Within PBEsol on r2SCAN geometries, the recoil ejection of HCl from the surface of hydroxylated monoclinic HfO2(001), with 7.6 bridging OH per nm², then modified (added HCl: 7.6 per nm²) (kick to the intact HCl along +normal (outward), no covalent anchoring, Cl topmost atom, cell area 1.06 nm², 0 K) (remark: not checked against measurements) is found to have an energy required to fully detach neutral HCl without re-optimisation of either fragment of 0.43 eV.